Calculated properties

* elementary silicon diffusion step along the O–Si⁴⁺–O linkage in model A of the Si(001)–SiO2 boundary (around site 31, Si–O–Si = 161° and 148°): HSE06 (VASP, on a learned potential's structure, mesh: 2) final-state energy relative to the initial state of the hop -1.16 eV
* Si jump Si³⁺ → Ge → Si⁴⁺ with germanium in place of the bridging oxygen in Si(001)/SiO2 interface model A (across no. 2, Si-O-Si bond angle of 124°): r2SCAN (CP2K, relaxed, force limit: 0.015) final-state energy relative to the initial state of the hop 0.240 eV
* B migration along the Si⁰–Si²⁺–O path at the Si(001)/SiO2 interface (model A, entry 34, Si–Si distance 2.38 Å, Si–O–Si angle 142°): r2SCAN (VASP, relaxed, arrangements: 3, force limit: 0.015) final-state energy relative to the initial state of the hop -0.400 eV
* S hopping along Si⁰-Si³⁺-O at a thick Si(001)/SiO2 interface, model H (entry 22: Si-Si 2.42 Å, Si-O-Si 142°): hybrid DFT (HSE06) final-state energy relative to the initial state of the hop 2.74 eV
* Ga hopping along Si⁴⁺-O-Si⁴⁺ in amorphous SiO2 with an oxygen vacancy (across 47: Si-O-Si 167°): HSE06 (VASP, on relaxed structures, arrangements: 3) final-state energy relative to the initial state of the hop -0.130 eV
* Ge jump along Si(1+)-Si(1+)-O at the SiO2/Si(110) interface (model D, entry 15: 2.33 Å Si-Si bond, 128° Si-O-Si angle): HSE06 (CP2K, on a learned potential's structure) final-state energy relative to the initial state of the hop 0.840 eV
* Na hopping along Si²⁺-O-Si²⁺ at a Si(001)/SiO2 interface, model B (across 15: Si-O-Si 143°) with charge +1: HSE06 (CP2K, on a learned potential's structure, auxiliary basis: admm-tz2p) final-state energy relative to the initial state of the hop -0.02 eV
* Bi diffusion hop via Si⁰–Si³⁺–O at the strained SiO2/Si(001) interface (ε = +0.4%, model B, entry 5: d(Si–Si) = 2.34 Å, ∠Si–O–Si = 137°): hybrid DFT (HSE06) final-state energy relative to the initial state of the hop 0.400 eV
* Te migration along the O-Si⁴⁺-O path in amorphous SiO2 (model C, around site 38, Si-O-Si angles 127° and 138°): r2SCAN (VASP, relaxed, arrangements: 6) final-state energy relative to the initial state of the hop -1.97 eV
* sulfur diffusion step along Si⁰-Si²⁺-O with the Si⁰ replaced by Ge (entry 21, 2.35 Å Si-Si bond, 142° Si-O-Si angle) in model B of the -1.5%-strained Si(001)–SiO2 boundary: hybrid DFT (HSE06) final-state energy relative to the initial state of the hop 2.59 eV
* Si⁰–Si²⁺–O diffusion pathway for lithium at the interface between (001) silicon and SiO2 (model A, entry 10: Si–Si = 2.37 Å, Si–O–Si = 138°) subjected to +6.0% strain: HSE06 (CP2K, on relaxed structures, mesh: 1) final-state energy relative to the initial state of the hop -0.600 eV
* O–Si⁴⁺–O hop of Sb around site 105 (∠Si–O–Si = 144° and 167°) in a-SiO2 with one V_O: HSE06 (VASP, on relaxed structures, arrangements: 3, force limit: 0.02) final-state energy relative to the initial state of the hop -0.630 eV